First-principles data

| compound | symmetry | functional | result |
|---|---|---|---|
| Y4NiPt3 | Pmm2 | DFT-r2SCAN | wavelength of the dip in reflectivity 560 nm; reflectance R(λ_dip) 46 % |
| Hf2CoNi | P4/mmm | DFT-r2SCAN | worst-axis ρ0λ 15.7 ×10⁻¹⁶ Ω m² |
| Ba2MgAg2 | P4/mbm | DFT-r2SCAN | main component Vzz of the EFG tensor at Ba -4.04 ×10²¹ V/m²; Ba-site field-gradient asymmetry parameter 0.12; modulus of the barium nuclear quadrupole coupling e²Qq/h 23.1 MHz; highest zero-field quadrupole resonance frequency of the Ba nuclei 11.6 MHz; main component Vzz of the EFG tensor at Mg 0.44 ×10²¹ V/m²; Mg-site field-gradient asymmetry parameter 0.00 |
| Sr5Ca | Pmmn | DFT-r2SCAN | cell volume per atom 54.4 Å3/atom |